DFT results

Calculations on tetragonal NbTa (space group P4/nmm) (P4/nmm ordering, 50% unlike pairs) with revPBE (remark: doubtful: it includes the strain energy of another functional's geometry) yield a total energy with respect to the P4/nmm configuration with 25% unlike-atom pairs of -3.107 meV/atom.